Simulation summary

Calculations on Li7Ge2B3O12 in I-4 with B3LYP yield a calculated smallest valence-to-conduction band separation at the same k-point of 6.80 eV, a calculated band gap with SOC of 6.53 eV and a volumetric mass density of 3.27 g/cm^3.

Calculations on CsMgTeBr in No. 111 with HSE06 yield a calculated smallest valence-to-conduction band separation at the same k-point of 3.43 eV.

With HSE06, we obtain for SrEr2Te4 in No. 62 (remark: 4f levels left out) a calculated smallest valence-to-conduction band separation at the same k-point of 1.39 eV and a calculated band gap with SOC of 1.18 eV.

With r2SCAN+rVV10, we obtain for Cs2CdInOF5 in I4mm a calculated smallest valence-to-conduction band separation at the same k-point of 1.82 eV.

With HSE06, we obtain for Ba3SnO5 in No. 123 a calculated smallest valence-to-conduction band separation at the same k-point of 4.14 eV.

With HSE06, we obtain for cubic N2O4 in No. 204 a calculated smallest valence-to-conduction band separation at the same k-point of 4.41 eV.

Calculations on LiBi4S7 in No. 1 with r2SCAN+rVV10 yield a calculated smallest valence-to-conduction band separation at the same k-point of 1.21 eV and a calculated band gap with SOC of 0.69 eV.

Calculations on CuZn3InS5 in No. 1 with HSE06 yield a calculated smallest valence-to-conduction band separation at the same k-point of 2.18 eV.

Calculations on GaGe3As4 in No. 212 with HSE06 yield a calculated smallest valence-to-conduction band separation at the same k-point of 1.45 eV.

With HSE06, we obtain for GaAlN2 in No. 115 a calculated smallest valence-to-conduction band separation at the same k-point of 3.35 eV, a calculated band gap with SOC of 3.34 eV, a volumetric mass density of 4.76 g/cm^3 and a formation energy with respect to competing phases of 22 meV/atom.

With HSE06, we obtain for Rb3TlCu2Nb2O2Te6 in No. 4 a calculated smallest valence-to-conduction band separation at the same k-point of 1.98 eV and a calculated band gap with SOC of 1.88 eV.

With r2SCAN, we obtain for RhPO4 in C2/m a calculated smallest valence-to-conduction band separation at the same k-point of 0.90 eV.